Computed values

Calculations on Cl substituting for Cu at the (211) twin boundary in θ-CuAl2 (substituting for Cu 1.3 Å from the boundary plane, one solute atom per 0.74 nm²) with r²SCAN (remark: not checked against measurements) yield a segregation energy from a substitutional site in bulk CuAl2 (negative if bound) of -0.24 eV.